Simulation summary

Q: What does rev-vdW-DF2 give for MnFeCo2Ni8 (space group #42)?
A: The magnetization M is 1.14 Bohr magnetons per atom.

Q: What does LDA give for vanadium ditelluride (space group #164) (+1.2% shear strain between [1-100] and [0001])?
A: The magnetization M is 0.00 Bohr magnetons per atom.